r²SCAN predicts that LiBeSc5V2N8 (P3m1) has a bulk modulus K of 216 GPa. r2SCAN+rVV10 gives ordered In0.5Al0.5Te (I4/mcm) a mean atomic volume of 30.3 A^3/atom. r²SCAN gives LuGa3O6 (R3) a mean atomic volume of 10.5 A^3/atom. r2SCAN+rVV10 gives SnS3 (P21/m) a mean atomic volume of 31.4 A^3/atom.